First-principles data

When a surface N atom (bonded to 2 H, and to C of the adsorbate; 0.9 Å above the adsorbate-free surface's top heavy atom) beside reacted CO2 (turned into CH2NO2 (with NH2 from the slab, on Si)) on amorphous Si3N4 with 4.3 NH2 and 4.3 NH per nm² (coverage 0.86 per nm²) is calculated with PBEsol ΔSCF on r2SCAN+rVV10 geometries (remark: its lab check passed, but had no case like this; one small patch, and a learned potential made the glass; the surface is metastable, as it has a lower form; other products may be lower), the N 1s binding energy (referenced to the vacuum level of the adsorbate-free surface, calibrated to one measured line) is 404.91 eV and the N 1s relative binding energy (substrate line set to zero) is 3.75 eV.
When an N atom (in C2H6N; bonded to 2 C, and to 2 Rh of the surface) of the adsorbed product of the step Hf(NMe2)4 → Hf(NMe2)3* + NMe2* on Rh(111) (clean surface) (adsorption density 1.01 nm⁻²) is calculated with r2SCAN ΔSCF on r2SCAN+rVV10 geometries (remark: its lab check passed, but had no case like this; the product may have lower forms), the nitrogen 1s electron binding energy below the Fermi level after calibration against a single experimental peak is 398.43 eV.
When an N atom (bonded to 3 H, and to Cu of the surface) of intact adsorbed NH3 on Cu(111) (clean surface) (adsorption density 1.14 nm⁻²) is calculated with RPBE ΔSCF on r2SCAN+rVV10 geometries, the nitrogen 1s electron binding energy below the Fermi level after calibration against a single experimental peak is 400.00 eV.
We ran r2SCAN ΔSCF on r2SCAN+rVV10 geometries on an N atom (bonded to 3 F, and to Mo of the surface) of intact adsorbed NF3 on Mo(110) (clean surface) (adsorption density 0.89 nm⁻²) (remark: its lab check passed, but had no case like this; at best metastable, as a reacted form is lower) and found that its nitrogen 1s electron binding energy below the Fermi level after calibration against a single experimental peak is 404.80 eV.
When a surface N atom (bonded to H and Al, and to Mo of the adsorbate; level with the adsorbate-free surface's top heavy atom) beside the adsorbed product of the step N-H* + MoO2Cl2 → N-MoO2Cl* + HCl on AlN (10-10) face with all top aluminum sites singly occupied by NH2 and all top nitrogen sites singly occupied by hydrogen (adsorption density 1.08 nm⁻²) is calculated with HSE06 ΔSCF on r2SCAN+rVV10 geometries (remark: its lab check passed, but had no case like this; the product may have lower forms), the N 1s binding energy (referenced to the vacuum level of the adsorbate-free surface, calibrated to one measured line) is 401.38 eV and the N 1s relative binding energy (substrate line set to zero) is 0.44 eV.
When an N atom (bonded to C) of gaseous acetonitrile (MeCN) (molecule in isolation) is calculated with r2SCAN ΔSCF on r2SCAN+rVV10 geometries, the N 1s binding energy (referenced to the vacuum level, calibrated to one measured line) is 405.28 eV, the ΔBE(N 1s) vs. gas-phase NH3 (reference N bonded to 3 H) is -0.24 eV, the initial-state contribution to the N 1s core-level shift relative to N bonded to 3 H in gas-phase NH3 is 0.45 eV and the final-state contribution to the N 1s core-level shift relative to N bonded to 3 H in gas-phase NH3 is -0.69 eV.
We ran PBEsol ΔSCF on r2SCAN+rVV10 geometries on an N atom (in C8H21HfN2O; bonded to 2 C and Hf, and to Hf of the surface) of the adsorbed product of the step O-Hf(NEt2)3* + H2O → O-Hf(NEt2)2(OH)* + HNEt2 (earlier: Hf(NEt2)4 binds at O-H and loses NEt2 as HNEt2) on hydroxylated m-HfO2(-111) slab with 2.3 singly coordinated and 2.3 bridge-bonded OH groups per nm² of surface (adsorption density 0.76 nm⁻²) (remark: its lab check passed, but had no case like this; the product may have lower forms) and found that its N 1s binding energy (referenced to the vacuum level of the adsorbate-free surface, calibrated to one measured line) is 403.16 eV.
We ran r2SCAN ΔSCF on r2SCAN+rVV10 geometries on an N atom (bonded to N, and to Ru of the surface) of intact adsorbed N2 on bare Ru(0001) (coverage 0.99 per nm²) and found that its nitrogen 1s electron binding energy below the Fermi level after calibration against a single experimental peak is 400.33 eV.